Computed values

[r2SCAN+rVV10 with HSE06 band edges] ZnP₂ (001) (P4₃2₁2) on a Cs₂S₃ (010) (Cmc2₁) substrate: valence offset (film less substrate) = 0.99 eV, conduction offset (film less substrate) = 0.69 eV
[r2SCAN+rVV10 with HSE06 band edges] ZrO₂ (111) (Fm-3m) on an Ac₂O₃ (0001) (P-3m1) substrate: valence offset (film less substrate) = -1.68 eV, conduction offset (film less substrate) = -1.57 eV
[r2SCAN+rVV10 with HSE06 band edges] SrCaGe (100) (Pnma) on a SrS (100) (Fm-3m) substrate: valence offset (film less substrate) = 2.98 eV, conduction offset (film less substrate) = 0.42 eV
[r2SCAN+rVV10] F-43m AlP(110) on P-4m2 InGaP2(100) [zincblende (110)], fit 3 (remark: this method missed its lab check): valence offset (film less substrate) = -0.82 eV, conduction offset (film less substrate) = -0.32 eV
[r2SCAN+rVV10 with HSE06 band edges] BAs (110) (F-43m) on a SrCl₂ (111) (Fm-3m) substrate: valence offset (film less substrate) = 3.37 eV, conduction offset (film less substrate) = -1.52 eV
[r2SCAN+rVV10 with HSE06 band edges] I-42d ZnGeAs2(110) on P61 In2Se3(10-10): valence offset (film less substrate) = 0.96 eV, conduction offset (film less substrate) = 0.12 eV
[r2SCAN+rVV10 with HSE06 band edges] SrCN₂ (01-12) (R-3m) on a ScF₃ (110) (Pm-3m) substrate: valence offset (film less substrate) = 4.14 eV, conduction offset (film less substrate) = -0.25 eV
[r2SCAN+rVV10 with dielectric-dependent hybrid r2SCAN band edges] CdS (110) (F-43m) on a CdSnP₂ (110) (I-42d) substrate (remark: not checked against measurements): valence offset (film less substrate) = -1.22 eV, conduction offset (film less substrate) = 0.09 eV
[r2SCAN+rVV10 with HSE06 band edges] Immm RbO(011) on C2/c Nb2O5(100): valence offset (film less substrate) = 3.28 eV, conduction offset (film less substrate) = 2.67 eV
[r2SCAN+rVV10 with HSE06 band edges] MgF₂ (101) (P4₂/mnm) on a Te₂O₅ (001) (P2₁) substrate: valence offset (film less substrate) = -2.33 eV, conduction offset (film less substrate) = 3.97 eV
[r2SCAN+rVV10 with HSE06 band edges] InGaSb₂ (100) (P-4m2) [zincblende (110)] on a Cu₂HgGeS₄ (110) (I-42m) substrate: valence offset (film less substrate) = 0.58 eV, conduction offset (film less substrate) = -0.39 eV
[r2SCAN+rVV10 with HSE06 band edges] Sr₃V₂O₈ (0001) (R-3m) on a Ta₂O₅ (100) (C2/c) substrate: valence offset (film less substrate) = 0.50 eV, conduction offset (film less substrate) = 1.04 eV
[r2SCAN+rVV10 with HSE06 band edges] Ag₂SO₄ (011) (Fddd) on a ThO₂ (110) (Fm-3m) substrate: valence offset (film less substrate) = 0.88 eV, conduction offset (film less substrate) = -1.98 eV
[r2SCAN+rVV10 with HSE06 band edges] R-3c LaAlO3(11-20) on R-3c PrAlO3(10-14) (remark: 4f levels left out): valence offset (film less substrate) = 0.19 eV, conduction offset (film less substrate) = -0.01 eV
[r2SCAN+rVV10 with HSE06 band edges] Pnma GeSe(100) on P63/mmc K3Sb(0001): valence offset (film less substrate) = -0.83 eV, conduction offset (film less substrate) = -0.37 eV
[r2SCAN+rVV10 with HSE06 band edges] RbAu (110) (Pm-3m) on a LaScO₃ (100) (Pnma) substrate: valence offset (film less substrate) = 2.89 eV, conduction offset (film less substrate) = -2.77 eV
[r2SCAN+rVV10 with HSE06 band edges] BaPdS₂ (110) (Cmcm) on a CdS (110) (F-43m) substrate: valence offset (film less substrate) = 0.80 eV, conduction offset (film less substrate) = -0.10 eV
[r2SCAN+rVV10 with HSE06 band edges] MnO (100) (Fm-3m) on a ZnGa₂Te₄ (100) (I-4) substrate: valence offset (film less substrate) = -0.99 eV, conduction offset (film less substrate) = 0.48 eV
[HSE06] AgAlSe₂ (110) (I-42d) on a CdGeAs₂ (110) (I-42d) substrate (remark: not checked against measurements): valence offset (film less substrate) = -1.04 eV, conduction offset (film less substrate) = 0.81 eV
[r2SCAN+rVV10 with HSE06 band edges] AlGaAs₂ (100) (P-4m2) [zincblende (110)] on a Mg₂Ge (111) (Fm-3m) substrate: valence offset (film less substrate) = -0.50 eV, conduction offset (film less substrate) = 0.82 eV
[r2SCAN+rVV10 with HSE06 band edges] Rb₂CaH₄ (001) (I4/mmm) on a PbClF (001) (P4/nmm) substrate: valence offset (film less substrate) = 3.09 eV
[r2SCAN+rVV10 with HSE06 band edges] InS (101) (Pnnm) on a BaBiO₃ (001) (C2/m) substrate: valence offset (film less substrate) = -0.41 eV, conduction offset (film less substrate) = 0.89 eV
[r2SCAN+rVV10 with HSE06 band edges] Ca₄P₂O (110) (I4/mmm) on a TiCoSb (110) (F-43m) substrate: valence offset (film less substrate) = -0.51 eV, conduction offset (film less substrate) = 0.12 eV
[r2SCAN+rVV10 with HSE06 band edges] PtS (110) (P4₂/mmc) on a CdTe (110) (F-43m) substrate: valence offset (film less substrate) = -0.17 eV, conduction offset (film less substrate) = 0.11 eV